- a-HfO₂ with 6.7 F/nm², tricarbonyl(trimethylenemethane)ruthenium adsorbed on a full inhibitor layer of aniline (bound by aniline → aniline*; 3.3 per nm²), less one molecule per cell,, 1.19 nm² surface unit cell: r2SCAN+rVV10 (remark: not checked against measurements; one patch of a glass that a learned potential made; the slab has a lower form) non-dissociative adsorption energy (negative if bound) -0.74 eV